DFT results

## CoPtNi2 in P2/m
PBEsol results
average distance from Pt to its 12 nearest neighbors: 2.553 angstrom